According to GW (G₀W₀@r²SCAN), RbAsH₂ in Pc, monoclinic (start: r²SCAN) has a calculated electronic band gap of 3.8 eV.